Simulation summary

Compound  Symmetry  System  measured  Theory  Remark  Result
ZnCdSeTe(11$\bar{2}$0) slab  R3m  8.4 Å slab  -  DFT-LDA  -  E$_{surf}$ 0.27 J/m2
SrAl2Si2  P-3m1  (11-20) surface, 8.4 Å film  -  WC  -  calculated minimum direct band gap 0.799 eV
Ga$_{2}$AsP  P$\bar{4}$m2  neutral Ga vacancy (next to 4 P), cell size N$_{atoms}$ = 32  undoped GaP0.5As0.5 (alloy, F-43m): band gap = 2.05 eV  RPBE  -  calculated largest eigenvalue gap in the neighborhood of the Fermi level 0.813 eV; calculated gap between the highest occupied and lowest unoccupied levels 0.000 eV
ZnMgO$_{2}$(11$\bar{2}$0) slab  P3m1  6.6 Å slab  -  DFT-LDA  -  electron affinity 3.75 eV
BaS$_{3}$ (barium trisulfide)  P$\bar{4}$2$_{1}$m  -  -  DFT (r2SCAN)  -  highest zone-center phonon frequency of the computed cell 469.5 1/cm
hcp silver(0001) slab  P6$_{3}$/mmc  7.1 Å slab  -  WC  -  density of states within about 0.2 eV of the Fermi energy 0.302 states/eV per atom
MoSe$_{2}$ (molybdenum diselenide)  -  two-dimensional crystal  -  HSE06@PBE  -  calculated bandgap energy 2.07 eV
rock-salt zinc oxide  Fm$\bar{3}$m  -  ZnO (zincite, P63mc): formation enthalpy = -348.28 kJ/mol (298 K)  DFT (PBE)  -  E$_{form}$ -1.27 eV/atom
HfZr2AlC4  Pmmm  -  -  DFT (PBEsol)  -  bulk modulus B$_{0}$ 219 GPa
HgZnSeTe(11$\bar{2}$0) slab  R3m  6.4 Å slab  -  DFT (PBEsol)  -  E$_{surf}$ 0.19 J/m2
wurtzite CdSe  P63mc  -  band gap = 1.7 eV (300 K)  hybrid DFT (HSE06)  -  calculated largest eigenvalue gap in the neighborhood of the Fermi level 1.789 eV; calculated gap between the highest occupied and lowest unoccupied levels 1.789 eV
In3AlSe4  P3m1  -  -  rev-vdW-DF2  -  electron effective mass m* 0.10 m0
IrO2  P42/mnm  -  a = 4.499, c = 3.155 Å (rutile)  DFT (PBE)  -  lattice parameter a 4.537 Å; length of lattice vector c 3.182 Å
BiSbTe$_{3}$  P2/m  two-dimensional crystal, 2-layer stack  -  PBE+D3  -  electron affinity 4.40 eV
PdNi  P-6m2  -  -  RPBE  -  density of states within about 0.2 eV of the Fermi energy 2.030 states/eV per atom; mean magnitude of the group velocity on the Fermi surface 1.935 10⁵ m/s; spin polarization around the Fermi energy -84.05 %; maximum site-projected spin moment 0.861 μB
KSbO3  R-3  (11-20) surface, 5.5 Å film  -  PBE+D3(BJ)  -  IP 5.92 eV
GeSi$_{13}$  P1  substitutional B impurity at the Si site (site 2 of 13), on 1 of 26 sublattice sites  -  DFT (PBEsol)  -  calculated largest eigenvalue gap in the neighborhood of the Fermi level 0.298 eV; calculated gap between the highest occupied and lowest unoccupied levels 0.000 eV
Cu2InGaO4  P-6m2  N substituting for O (site 4 of 4), 1 in 24  -  DFT (PBE)  -  total spin moment m$_{s}$ of the cell 1 μB; maximum site-projected spin moment 0.174 μB
Ge$_{5}$Si$_{3}$C$_{4}$  Pm  -  -  DFT (PBE)  -  density of states within about 0.4 eV of the Fermi energy 0.069 states/eV per atom
CoNiCuAl3  Amm2  -  -  EAM (force field)  -  lowest ω$_{opt}$(Γ) (< 0 if imaginary) -40.99 1/cm
Ge$_{7}$Si  Cmm2  neutral interstitial O, Ge-rich limit, 32-atom supercell  -  SevenNet-l3i5 (machine-learned potential)  -  ΔE$_{f}$ -1.73 eV
PtZrGe$_{2}$(010) slab  Pmn2$_{1}$  12.4 Å slab  -  PET-MAD-S 1.6 (machine-learned potential)  -  E$_{surf}$ 1.24 J/m2
HfO$_{2}$ (hafnium oxide)  Pca2$_{1}$  (010)-oriented surface, 10.1 Å slab  HfO2 (phase not stated): electron affinity = 2.7 eV  DFT (PBEsol)  -  electron affinity 3.62 eV
NbTaC$_{2}$  P3m1  -  -  DFT (PBE)  -  lattice parameter a 3.055 Å; length of lattice vector c 5.756 Å
NiAs-type nickel(II) telluride(11$\bar{2}$0) slab  -  4.0 Å slab  -  DFT (r2SCAN)  -  E$_{surf}$ 0.30 J/m2
InBiSe$_{2}$Te  R3m  two-dimensional crystal, 3-layer stack  -  optB86b-vdW  -  cleavage energy E$_{cl}$ 0.36 J/m2
Ba$_{2}$PCl(11$\bar{2}$0) slab  R$\bar{3}$m  9.2 Å slab  -  DFT (PBE)  -  electron affinity 0.88 eV
Ti$_{3}$HfN$_{2}$(010) slab  Amm2  6.9 Å slab  -  DFT (PBEsol)  -  density of states within about 0.2 eV of the Fermi energy 0.840 states/eV per atom
In7As4Sb3  P1  Sn substituting for Sb (site 1 of 2), 1 in 6  -  DFT (r2SCAN)  -  lattice parameter a 6.305 Å; b-axis lattice constant 7.704 Å; length of lattice vector c 9.975 Å; avg. dopant–NN distance (4 neighbors) 2.783 Å; relative variation of the volume per atom -0.256 %
MoWTe4  C2/m  -  -  rVV10  -  E$_{form}$ -0.08 eV/atom
Ti3TlN  Pm-3m  neutral N vacancy, 35-atom cell  -  DFT (PBE)  doubtful: the moment doesn't fit the electron count, so bands are partly filled on this k-mesh  total spin moment m$_{s}$ of the cell 1.121 μB; maximum site-projected spin moment 0.038 μB
CoAgCaAs$_{2}$  I$\bar{4}$m2  -  -  SevenNet-l3i5 (machine-learned potential)  not the ground state  E$_{form}$ -0.33 eV/atom